Computed values

Q: What does r2SCAN give for Sr2Ir(OH)8 in P21/c?
A: The electric field gradient Vzz at Ir is -34.2 ×10²¹ V/m² and the η of the EFG at Ir is 0.76.

Task: estimate the r2SCAN+rVV10 result for the 193Ir Mössbauer spectrum of Ba2 In1 Ir1 in Cm, No. 8.
Answer: Ir isomer shift relative to Ir metal 1.12 mm/s, QS(Ir) -4.64 mm/s, electric field gradient Vzz at Ir -26.2 ×10²¹ V/m² and η of the EFG at Ir 0.97

Task: estimate the r2SCAN result for Ag1 Ba4 Sr3 in P4/mmm, No. 123.
Answer: minimum Ba–Ag interatomic distance 3.53 Å, Ba–Ba nearest-neighbor distance 3.88 Å and Sr–Sr nearest-neighbor distance 4.18 Å

Q: What does r2SCAN give for SrY5Mg6 in Immm?
A: The electric field gradient Vzz at Sr is 0.82 ×10²¹ V/m², the η of the EFG at Sr is 0.74, the abs(CQ) for Sr is 6.05 MHz and the highest nuclear quadrupole resonance frequency of strontium is 0.962 MHz.

Q: What does r2SCAN give for Cu1 Pd1 Pt1 Ta1 in I-4m2, No. 119?
A: The electric field gradient Vzz at Ta is -0.69 ×10²¹ V/m², the η of the EFG at Ta is 0.00, the abs(CQ) for Ta is 53.0 MHz and the highest nuclear quadrupole resonance frequency of tantalum is 11.4 MHz.

Q: What does r2SCAN+rVV10 give for C2H3K2O5P in P21/c (at 300 K)?
A: The lattice thermal conductivity along the b axis within a single 100 nm grain is 0.76 W/(m K) and the κL ∥ c (within one 100 nm grain) is 0.81 W/(m K).

Task: estimate the HSE06 result for valence-band holes in Bi2 Ca1 O4 in C2/c, No. 15.
Answer: (PF/τ)_max (300 K) 4.6 ×10¹⁰ W/(m K² s), (PF/τ)_max (600 K) 6.3 ×10¹⁰ W/(m K² s) and (PF/τ)_max (900 K) 7.3 ×10¹⁰ W/(m K² s)

Q: What does r2SCAN give for Mn1 Nb1 in Pm-3m, No. 221?
A: The energy above hull (E_hull) is 62 meV atom⁻¹.

Q: What does r2SCAN + SOC give for Mn4 Mo1 V5 in P4/mmm, No. 123?
A: The MCA constant is -0.26 MJ/m³ and the magnetocrystalline anisotropy energy is -0.024 meV per magnetic atom.

Task: estimate the r2SCAN result for Au4 Si2 Sn2 Y3 in Immm, No. 71.
Answer: electric field gradient Vzz at Au -10.2 ×10²¹ V/m², η of the EFG at Au 0.05, abs(CQ) for Au 135 MHz and highest nuclear quadrupole resonance frequency of gold 67.3 MHz

Task: estimate the HSE06 result for oxygen incorporated on the phosphorus sublattice (OP) in Hg1 Na4 P2 in R-3m, No. 166 (remark: further charges may be stable).
Answer: transition level ε(+/−) measured from the VBM 1.12 eV and transition level ε(+/−) measured down from the CBM 0.47 eV

Task: estimate the r2SCAN with HSE06 band edges result for Re vacancy in LiBa2ReN4 in P21/m (in the growth that favours it most).
Answer: defect formation energy ΔHD,q (q = +2, EF = EV) -0.45 eV and defect formation energy ΔHD,q (q = +1, EF = EV) 0.97 eV

Q: What does r2SCAN give for Mg1 Mo1 O6 Sr2 in I4/m, No. 87 (300 K)?
A: The a-axis κph within one 100 nm crystallite is 1.9 W/(m K), the lattice thermal conductivity along the b axis within a single 100 nm grain is 1.9 W/(m K) and the κL ∥ c (within one 100 nm grain) is 2.2 W/(m K).

Q: What does r2SCAN give for Mn3 Rb2 Se4 in Ibam, No. 72?
A: The Néel temperature is 199 K and the mean-field critical temperature is 888 K.

Task: estimate the r2SCAN+rVV10 with HSE06 band edges result for a tetragonal PZT 50/50 (100) [perovskite (110)]/perovskite yttrium scandate (001) heterostructure (remark: this method missed its lab check).
Answer: ΔEc (Pb2ZrTiO6 relative to YScO3) -2.59 eV

Task: estimate the r2SCAN result for Er1 Ir1 Si1 in Pnma, No. 62.
Answer: electric field gradient Vzz at Ir -14.9 ×10²¹ V/m², η of the EFG at Ir 0.91, abs(CQ) for Ir 295 MHz and highest nuclear quadrupole resonance frequency of iridium 166 MHz

Q: What does r2SCAN+rVV10 give for Hg3 Mn1 Te4 in P-43m, No. 215?
A: The electric field gradient Vzz at Hg is 2.66 ×10²¹ V/m², the η of the EFG at Hg is 0.00, the abs(CQ) for Hg is 24.8 MHz and the highest nuclear quadrupole resonance frequency of mercury is 12.4 MHz.

Task: estimate the r2SCAN result for the 193Ir Mössbauer spectrum of IrPdPt in P3m1.
Answer: QS(Ir) 0.56 mm/s, electric field gradient Vzz at Ir 3.60 ×10²¹ V/m² and η of the EFG at Ir 0.00

Q: What does r2SCAN + SOC give for Al2 Mn1 Ni2 Pt2 Ti1 in P-4m2, No. 115?
A: The Pt orbital moment for magnetization along the a axis is 0.017 Bohr magnetons.

Q: What does r2SCAN give for Mg1 Pt1 Sc1 in Pnma, No. 62?
A: The electric field gradient Vzz at Pt is 10.6 ×10²¹ V/m² and the η of the EFG at Pt is 0.77.

Q: What does r2SCAN give for the 193Ir Mössbauer spectrum of B2 Ir1 Ni1 Sr1 in I-4m2, No. 119?
A: The QS(Ir) is 2.97 mm/s, the electric field gradient Vzz at Ir is 19.2 ×10²¹ V/m² and the η of the EFG at Ir is 0.00.

Q: What does r2SCAN give for an a-Al0.9Nb0.1O1.6/4H-SiC stack (remark: a learned potential made the glass)?
A: The dielectric film density is 3.175 g/cm³ and the insulator ε∞ is 2.882.

Q: What does HSE06 give for Br6 Ca1 Mn1 Na1 in P312, No. 149?
A: The calculated E_gap is 0.34 eV.

Task: estimate the GW (G0W0 from HSE06) result for Cu2 Na2 S4 Zr1 in C2/m, No. 12.
Answer: calculated E_gap 1.11 eV